formula & symmetry & case & theory & remark & result \\
\hline
trigonal Ta$_{3}$W$_{2}$Mo intermetallic & P3m1 & (11$\bar{2}$0) slab, 6.8 Å thick & GGA-PBEsol & doubtful & DOS near E$_{F}$ (about ±0.2 eV) 0.980 states/eV per atom \\
tetragonal Sr$_{2}$Cu intermetallic & I4/mmm & - & LDA & - & DOS near E$_{F}$ (about ±0.2 eV) 1.046 states/eV per atom; mean Fermi speed 3.769 10⁵ m/s \\
monoclinic Ag$_{3}$Al intermetallic & C2/m & (1 0 0) slab, 6.0 Å thick & r2SCAN+SOC & - & DOS near E$_{F}$ (about ±0.2 eV) 0.328 states/eV per atom \\
monoclinic iridium cobalt telluride (IrCo$_{3}$Te$_{8}$) & C2/m & ultrathin sheet, 1L & GGA-PBEsol & - & DOS near E$_{F}$ (about ±0.2 eV) 0.628 states/eV per atom \\
SrZn2 & P63/mmc & (11-20) surface, 8.7 Å film & GGA-PBEsol & - & DOS near E$_{F}$ (about ±0.2 eV) 0.628 states/eV per atom \\
tetragonal barium nickel silicide (BaNiSi) & P4/nmm & (1 0 0) slab, 10.0 Å thick & GGA-PBEsol & - & DOS near E$_{F}$ (about ±0.2 eV) 0.791 states/eV per atom \\
cobalt telluride (Co$_{5}$Te$_{6}$) & - & film, in (10$\bar{1}$1) orientation,, around 11 angstroms thick, outermost tellurium swapped out for sulfur & GGA-PBEsol & - & DOS near E$_{F}$ (about ±0.2 eV) 0.844 states/eV per atom \\
tetragonal Hf$_{2}$MoPd intermetallic & P4/mmm & (1 1 0) slab, 4.7 Å thick & r²SCAN & - & DOS near E$_{F}$ (about ±0.2 eV) 1.105 states/eV per atom \\
MnAl & P4/mmm & (101) surface, 12.8 Å film & r²SCAN & - & DOS near E$_{F}$ (about ±0.2 eV) 0.571 states/eV per atom; degree of spin polarisation around E$_{F}$ -39.29 %; maximum local spin moment 3.365 μB \\
hexagonal Nb$_{2}$CSi(11$\bar{2}$0) surface & P6$_{3}$/mmc & 4.8 Å thick & r²SCAN & - & DOS near E$_{F}$ (about ±0.2 eV) 0.354 states/eV per atom \\
monoclinic Ni$_{7}$Al$_{3}$ intermetallic & C2/m & (0 1 0) slab, 3.6 Å thick & GGA-PBEsol & - & DOS near E$_{F}$ (about ±0.2 eV) 1.071 states/eV per atom \\
tetragonal hafnium niobium telluride (Hf$_{2}$NbTe$_{2}$) & I4/mmm & ultrathin sheet, 3-layer-thick film & rev-vdW-DF2 & doubtful & DOS near E$_{F}$ (about ±0.2 eV) 0.518 states/eV per atom \\
Sr2Ca2Mg & I4/mmm & (110) surface, 14.7 Å film & HSE06 & - & DOS near E$_{F}$ (about ±0.2 eV) 0.824 states/eV per atom \\
Ta4Mo & I4/m & (100) surface, 7.3 Å film & GGA-PBEsol & - & DOS near E$_{F}$ (about ±0.2 eV) 0.990 states/eV per atom \\
orthorhombic AgCu$_{5}$ intermetallic & Cmmm & (0 1 0) slab, 5.5 Å thick & BEEF-vdW & - & DOS near E$_{F}$ (about ±0.2 eV) 0.324 states/eV per atom \\
tetragonal yttrium gold copper silicide (YAuCuSi$_{2}$) & I$\bar{4}$m2 & (1 0 0) slab, 10.1 Å thick & HSEsol & - & DOS near E$_{F}$ (about ±0.2 eV) 0.277 states/eV per atom \\
monoclinic Pt$_{2}$GeSi$_{2}$(0 1 0) surface & P2$_{1}$/m & 7.2 Å thick & TM & - & DOS near E$_{F}$ (about ±0.2 eV) 0.547 states/eV per atom \\
Heusler ZrNi2Ga & Fm-3m & (110) surface, 8.5 Å film & rev-vdW-DF2 & - & DOS near E$_{F}$ (about ±0.2 eV) 0.625 states/eV per atom \\
YScCu intermetallic & - & film, in (110) orientation,, ca. 12 Å thick, in the ordered crystal's own setting, outermost Cu sites occupied by Pd & GGA-PBEsol & - & DOS near E$_{F}$ (about ±0.2 eV) 1.250 states/eV per atom; degree of spin polarisation around E$_{F}$ 5.15 %; maximum local spin moment 0.096 μB \\
tetragonal NbRhAl$_{2}$ intermetallic & P4/mmm & (1 1 0) slab, 10.4 Å thick & OFR2 & - & DOS near E$_{F}$ (about ±0.2 eV) 0.569 states/eV per atom \\
orthorhombic MoPt$_{2}$ intermetallic & Immm & (0 0 1) slab, 4.1 Å thick & GGA-PBEsol & - & DOS near E$_{F}$ (about ±0.2 eV) 1.958 states/eV per atom \\
D019 Fe3Ga & P63/mmc & (10-10) surface, 8.8 Å film & GAM & - & DOS near E$_{F}$ (about ±0.2 eV) 0.847 states/eV per atom; degree of spin polarisation around E$_{F}$ -51.72 %; maximum local spin moment 2.731 μB \\
Zr2AuGe2 & P4/mbm & - & HISS & - & DOS near E$_{F}$ (about ±0.2 eV) 0.277 states/eV per atom \\
Ag3In & Pmmn & (100) surface, 9.4 Å film & HSE06 & - & DOS near E$_{F}$ (about ±0.2 eV) 0.281 states/eV per atom \\
hexagonal barium manganese nitride (Ba$_{3}$MnN$_{3}$) & P6$_{3}$/m & (0001) slab, 13.6 Å thick & BLYP & - & DOS near E$_{F}$ (about ±0.2 eV) 0.476 states/eV per atom; degree of spin polarisation around E$_{F}$ 65.78 %; maximum local spin moment 1.090 μB \\
monoclinic Au$_{2}$Ag$_{3}$In$_{2}$ intermetallic & C2/m & - & r²SCAN & - & DOS near E$_{F}$ (about ±0.2 eV) 0.263 states/eV per atom \\
cubic UNi$_{2}$Sn intermetallic & Fm$\bar{3}$m & (1 1 0) slab, 4.5 Å thick & r²SCAN & - & DOS near E$_{F}$ (about ±0.2 eV) 1.103 states/eV per atom; degree of spin polarisation around E$_{F}$ 37.57 %; maximum local spin moment 2.354 μB \\
YInBi$_{2}$ intermetallic & - & film, in (110) orientation,, ~9 Å thick & r²SCAN & doubtful & DOS near E$_{F}$ (about ±0.2 eV) 0.431 states/eV per atom \\
hexagonal HfCu$_{2}$ intermetallic & P6/mmm & (10$\bar{1}$1) slab, 15.6 Å thick & GGA-PBEsol & - & DOS near E$_{F}$ (about ±0.2 eV) 0.599 states/eV per atom \\
tetragonal MgLa$_{2}$Y intermetallic & P4mm & (1 1 0) slab, 5.2 Å thick & GGA-PBEsol & - & DOS near E$_{F}$ (about ±0.2 eV) 1.599 states/eV per atom \\
rhombohedral Ta$_{7}$Ni$_{6}$ intermetallic & R$\bar{3}$m & (10$\bar{1}$1) slab, 4.2 Å thick & r2SCAN+rVV10 & - & DOS near E$_{F}$ (about ±0.2 eV) 0.979 states/eV per atom \\
RuB & I41md & (110) surface, 6.0 Å film & HSE06 & - & DOS near E$_{F}$ (about ±0.2 eV) 0.257 states/eV per atom \\